{"compound": "Ru(0001)-(2×2) with 0.25 ML of O in hcp sites", "system": "O atom (bonded to O, and to Ru of the surface) of intact adsorbed O2, θ = 0.99 nm⁻²", "method": "PBEsol ΔSCF on r2SCAN+rVV10 geometries", "remark": "not checked against measurements; at best metastable, as a reacted form is lower", "ΔEB(O 1s) relative to O bound to 2 H in H2O(g), with the adsorbate-free work function φ added to the Fermi-referenced EB [eV]": -3.98}
{"compound": "SiO2/4H-SiC(11-20) stack", "system": "O atom (bonded to 2 Si at 1.61 to 1.62 Å with an angle of 130°; 4.1 Å into the amorphous SiO2 from the interface) in a stack", "method": "HSE06 ΔSCF", "remark": "atoms' shifts narrowly missed their lab check; one small model of the interface", "O 1s BE shift (reference: mean peak position inside the amorphous SiO2 film) [eV]": -0.15}
{"compound": "amorphous 2:1:3 indium-gallium-zinc oxide", "system": "O atom (neighbours Zn at 1.94 Å (which has 4 O), In at 2.04 Å (5 O), In at 2.05 Å (5 O); 3.08 Å from the defect) at an O vacancy (charge 0; the missing O was bonded to 2 In and 1 Zn; nearest metals Zn at 1.7 Å, In at 1.9 Å, In at 2.1 Å, In at 3.3 Å and Zn at 3.5 Å)", "method": "HSE06 ΔSCF on r2SCAN geometries", "remark": "not checked against measurements; a learned potential made the glass; it may ionize in a larger cell", "ΔEB(O 1s) with respect to the pristine-film O average [eV]": -1.14}
{"compound": "TaN(001)/a-HfO2/TaN(001) MIM structure with 4.8 added oxygen atoms per nm²", "system": "O atom (bonded to 2 Hf at 2.01 to 2.10 Å and 1 Ta at 2.38 Å; 1.8 Å from the defect's centre; 2.2 Å into the amorphous HfO2 from the electrode's outer plane) at an O vacancy (3.8 Å into the amorphous HfO2 from the electrode's outer plane) in a stack", "method": "PBEsol ΔSCF on r2SCAN geometries", "remark": "atoms' shifts narrowly missed their lab check; one small model of the interface; the stack has a lower, rebuilt form", "O 1s binding energy shift with respect to the same atom without the defect [eV]": 0.76, "O 1s core-level shift in the initial-state approximation, with respect to the same atom in the absence of the defect [eV]": 0.51, "final-state term of ΔEB(O 1s) relative to the same atom in the defect-free model [eV]": 0.25}
{"compound": "a-Al2O3/a-SiO2 stack", "system": "O atom (bonded to 1 Si at 1.71 Å and 2 Al at 1.84 to 2.07 Å; 4.3 Å from the defect's centre; 0.9 Å into the amorphous Al2O3 from the interface) at an O vacancy (charge +2; 0.5 Å into the amorphous SiO2 from the interface) in a stack", "method": "PBEsol ΔSCF on HSE06 geometries", "remark": "atoms' shifts narrowly missed their lab check; one small model of the interface", "ΔEB(O 1s) referenced to the average line position inside the a-Al2O3 layer without the defect [eV]": 2.09, "initial-state contribution to the O 1s core-level shift relative to the mean line position inside defect-free amorphous Al2O3 [eV]": 2.17, "core-hole relaxation contribution to the O 1s chemical shift vs. the defect-free a-Al2O3 interior average [eV]": -0.08}
{"compound": "(010)-oriented monoclinic HfO2 between two (001)-oriented TiN electrodes", "system": "O atom (bonded to 3 Hf at 2.02 to 2.09 Å; 2.5 Å from the defect's centre; 4.3 Å into the monoclinic HfO2(010) from the electrode's outer plane) at interstitial O (2.1 Å into the monoclinic HfO2(010) from the electrode's outer plane) in a stack", "method": "LAK ΔSCF on r2SCAN geometries", "remark": "atoms' shifts narrowly missed their lab check; one small model of the interface; the stack has a lower, rebuilt form; includes a wider rearrangement of the stack; atoms move off their sites", "O 1s binding energy shift with respect to the same atom without the defect [eV]": -0.76}
{"compound": "melt-quenched amorphous InGaZnO4 (quench rate 270 K/ps)", "system": "O atom (of a hydroxyl; neighbours In at 2.10 Å (which has 6 O), In at 2.13 Å (5 O); H at 0.977 Å; 0.98 Å from the defect) at an O vacancy holding two H (charge +2; as one H on metal and a hydroxyl; the missing O was bonded to 3 Zn; nearest metals Zn at 1.8 Å, Zn at 2.2 Å, Zn at 2.5 Å, Zn at 3.2 Å and In at 3.7 Å)", "method": "HSE06 ΔSCF on r2SCAN geometries", "remark": "a learned potential made the glass; without the cell's charged background, about 0.2 eV higher per unit of positive charge", "ΔEB(O 1s) with respect to the pristine-film O average [eV]": 1.56}
{"compound": "amorphous 4:2:3 indium-gallium-zinc oxide", "system": "O atom (neighbours Zn at 1.88 Å (which has 4 O), In at 2.12 Å (6 O), In at 2.17 Å (6 O), In at 2.60 Å (5 O); 2.65 Å from the defect) at interstitial H (charge -1; as H on metal; nearest metals In at 1.9 Å, In at 1.9 Å, Zn at 3.5 Å, Zn at 3.5 Å and In at 3.6 Å)", "method": "r2SCAN ΔSCF", "remark": "not checked against measurements; a learned potential made the glass; usually not the lowest form at this charge; includes a lasting rearrangement of the glass; without the cell's charged background, about 0.2 eV higher per unit of positive charge", "ΔEB(O 1s) with respect to the pristine-film O average [eV]": -0.71}
{"compound": "a-Al2O3/a-InGaZn4O7 stack", "system": "O atom (bonded to 2 Al at 1.73 to 1.78 Å and 1 Zn at 1.91 Å; 2.9 Å from the defect's centre; 0.8 Å into the amorphous Al2O3 from the interface) at an O vacancy with added 2 H (charge +2; 0.1 Å into the amorphous Al2O3 from the interface) in a stack", "method": "PBEsol ΔSCF on HSE06 geometries", "remark": "atoms' shifts narrowly missed their lab check; one small model of the interface; includes a wider rearrangement of the stack; atoms move off their sites; includes this model's interface dipole", "ΔEB(O 1s) referenced to the average line position inside the a-InGaZn4O7 layer without the defect [eV]": 0.82, "initial-state contribution to the O 1s core-level shift relative to the mean line position inside defect-free amorphous InGaZn4O7 [eV]": -0.22, "core-hole relaxation contribution to the O 1s chemical shift vs. the defect-free a-InGaZn4O7 interior average [eV]": 1.04}
{"compound": "W(110)/m-HfO2(010)/W(110) (+5.6 O/nm²)", "system": "O atom (bonded to 2 Hf at 2.02 to 2.05 Å and 1 W at 2.05 Å; 1.9 Å into the monoclinic HfO2(010) from the electrode's outer plane) in a stack", "method": "PBEsol ΔSCF on r2SCAN geometries", "remark": "atoms' shifts narrowly missed their lab check; one small model of the interface; the shift's zero is unsure by a few tenths of an eV", "core-level shift (CLS) of O 1s from its mean binding energy in (010)-oriented monoclinic HfO2 between 3 and 5.5 Å from the metal [eV]": -0.17, "initial-state component of the O 1s binding-energy shift, referenced to the average peak position in m-HfO2(010) between 3 and 5.5 Å from the metal [eV]": 0.30, "O 1s core-level shift (CLS), final-state part only, relative to the mean BE 3–5.5 Å from the metal in the monoclinic HfO2(010) layer [eV]": -0.47}
{"compound": "rutile germanium dioxide", "system": "complex of Si on the Ge site and a H interstitial, charge +1, atom: O with 1 H at 0.99 Å, 2 Ge at 2.02 Å and 1 Si at 2.04 Å, 1.0 Å from the defect", "method": "HSE06 ΔSCF on r2SCAN geometries", "remark": "such values missed their lab check", "O 1s BE shift vs. pristine crystal [eV]": 2.16}
{"compound": "amorphous SiO2 with 2.1 OSiMe3 and 2.1 OH per nm²", "system": "O atom (in O4Ru; bonded to Ru, and to Si of the surface) of reacted RuO4 (turned into CH3O4Ru (with CH3 from the slab, on Si)), θ = 0.69 nm⁻²", "method": "PBEsol ΔSCF on r2SCAN+rVV10 geometries", "remark": "not checked against measurements; one small patch, and a learned potential made the glass; the surface is metastable, as it has a lower form; other products may be lower", "ΔBE(O 1s) vs. O bonded to Ru in RuO4(g) [eV]": -2.96}
{"compound": "amorphous 2:1:2 indium-gallium-zinc oxide", "system": "O atom (of a hydroxyl; neighbours Zn at 2.11 Å (which has 4 O), In at 2.28 Å (5 O), In at 2.48 Å (5 O); H at 0.982 Å; 0.98 Å from the defect) at interstitial H (charge +1; as a hydroxyl; nearest metals In at 2.5 Å, Zn at 2.7 Å, In at 2.8 Å, Ga at 2.9 Å and In at 3.1 Å)", "method": "r2SCAN ΔSCF", "remark": "a learned potential made the glass; without the cell's charged background, about 0.2 eV higher per unit of positive charge", "ΔEB(O 1s) with respect to the pristine-film O average [eV]": 1.18}
{"compound": "amorphous In-Ga oxide (In:Ga = 1:1)", "system": "O atom (neighbours In at 2.12 Å (which has 5 O), In at 2.17 Å (6 O), In at 2.20 Å (6 O), In at 2.30 Å (6 O)), defect-free, quenched sample 3", "method": "LAK ΔSCF on r2SCAN geometries", "remark": "not checked against measurements; a learned potential made the glass", "ΔEB(O 1s) with respect to the pristine-film O average [eV]": -0.12}
{"compound": "single-layer MoS2 with an amorphous Al2O3 overlayer", "system": "O atom (bonded to 4 Al at 1.83 to 2.14 Å; 4.3 Å into the amorphous Al2O3 from the interface) in a stack", "method": "r2SCAN ΔSCF on HSE06+D3(BJ) geometries", "remark": "atoms' shifts narrowly missed their lab check; one small model of the interface", "O 1s BE shift (reference: mean peak position inside the amorphous Al2O3 film) [eV]": 0.06}
{"compound": "amorphous 1:1:4 indium-gallium-zinc oxide", "system": "O atom (of a hydroxyl; neighbours Zn at 2.01 Å (which has 5 O), Zn at 2.05 Å (4 O), Zn at 2.12 Å (5 O); H at 0.976 Å; 0.98 Å from the defect) at an O vacancy holding two H (charge +2; as one H on metal and a hydroxyl; the missing O was bonded to 4 Zn; nearest metals Zn at 2.0 Å, Zn at 2.3 Å, Zn at 2.3 Å, Zn at 2.3 Å and Zn at 3.5 Å)", "method": "r2SCAN ΔSCF", "remark": "a learned potential made the glass; without the cell's charged background, about 0.2 eV higher per unit of positive charge", "ΔEB(O 1s) with respect to the pristine-film O average [eV]": 1.67}
{"compound": "layer of (001)-oriented m-ZrO2 with an amorphous SiO2 underlayer", "system": "O atom (bonded to 3 Zr at 2.06 to 2.11 Å; 5.9 Å into the monoclinic ZrO2 from the interface) in a stack", "method": "HSE06 ΔSCF", "remark": "atoms' shifts narrowly missed their lab check; one small model of the interface", "O 1s core-level shift (CLS) referenced to the mean binding energy within the m-ZrO2 layer [eV]": -0.23}
{"compound": "amorphous 4:1:1 indium-gallium-zinc oxide", "system": "O atom (neighbours Zn at 1.98 Å (which has 5 O), In at 2.13 Å (4 O), In at 2.16 Å (6 O), In at 2.22 Å (6 O); 2.96 Å from the defect) at an O vacancy (charge 0; the missing O was bonded to 2 In, 1 Ga and 1 Zn; nearest metals Ga at 1.3 Å, In at 2.0 Å, In at 2.4 Å, Zn at 2.5 Å and In at 3.5 Å)", "method": "r2SCAN ΔSCF", "remark": "not checked against measurements; a learned potential made the glass", "ΔEB(O 1s) with respect to the pristine-film O average [eV]": 0.05}
{"compound": "amorphous Al2O3 between W(110) electrodes", "system": "O atom (bonded to 1 Al at 1.82 Å and 3 W at 2.19 to 2.28 Å; 1.5 Å outside the electrode's outer plane) in a stack", "method": "PBEsol ΔSCF on r2SCAN geometries", "remark": "atoms' shifts narrowly missed their lab check; one small model of the interface; the stack has a lower, rebuilt form; the shift's zero is unsure by a few tenths of an eV", "O 1s BE shift (reference: mean peak position in amorphous Al2O3, 3–5.5 Å from the metal) [eV]": -0.40, "O 1s core-level shift in the initial-state approximation with respect to the mean line in the amorphous Al2O3 between 3 and 5.5 Å from the metal [eV]": 1.08, "O 1s binding-energy shift due to final-state effects (reference: average line in amorphous Al2O3, 3 to 5.5 Å from the metal) [eV]": -1.48}
{"compound": "amorphous La2O3 on amorphous SiO2", "system": "O atom (bonded to 2 Si at 1.63 to 1.68 Å and 1 La at 2.80 Å; 1.4 Å into the amorphous SiO2 from the interface) in a stack", "method": "HSE06 ΔSCF", "remark": "atoms' shifts narrowly missed their lab check; one small model of the interface; includes this model's interface dipole", "O 1s BE shift (reference: mean peak position inside the amorphous La2O3 film) [eV]": 3.11}
{"compound": "Ir(111) with a quarter monolayer of O adsorbed at fcc hollows in a (2×2) pattern", "system": "O atom (in C5MoO5; bonded to C; O-C 1.15 Å; one of 2 alike) of reacted Mo(CO)6 (split into C5MoO5 (on Ir and O) and CO (on Ir)), θ = 0.98 nm⁻²", "method": "RPBE ΔSCF on r2SCAN+rVV10 geometries", "remark": "not checked against measurements; other products may be lower", "chemical shift ΔEb of the O 1s photoelectron line against C-bonded O in Mo hexacarbonyl vapour, on adding the substrate's work function before adsorption [eV]": -2.35}
{"compound": "a-HfO2/a-Al2O3 stack", "system": "O atom (bonded to 2 Al at 1.73 to 2.11 Å and 1 Hf at 2.00 Å; 3.4 Å from the defect's centre; 0.5 Å into the amorphous Al2O3 from the interface) at interstitial H (charge +1; 1.9 Å into the amorphous Al2O3 from the interface) in a stack", "method": "r2SCAN ΔSCF on HSE06 geometries", "remark": "atoms' shifts narrowly missed their lab check; one small model of the interface; the band offset between the layers probably has the wrong sign", "ΔEB(O 1s) referenced to the average line position inside the a-HfO2 layer without the defect [eV]": 1.10}
{"compound": "amorphous ternary oxide containing indium and zinc in a mole ratio of 1 to 3", "system": "O atom (neighbours Zn at 1.95 Å (which has 5 O), Zn at 1.96 Å (4 O), Zn at 1.97 Å (5 O), Zn at 1.97 Å (4 O)), defect-free quenched configuration #2", "method": "r2SCAN ΔSCF", "remark": "not checked against measurements; a learned potential made the glass", "ΔEB(O 1s) with respect to the pristine-film O average [eV]": 0.14}
{"compound": "zircon-type hafnium silicate", "system": "La on the Hf site, charge -1, atom: O with 1 Si at 1.60 Å, 1 Hf at 2.14 Å and 1 La at 2.31 Å, 2.3 Å from the defect", "method": "PBEsol ΔSCF on r2SCAN geometries", "remark": "such values missed their lab check", "O 1s BE shift vs. pristine crystal [eV]": -0.69}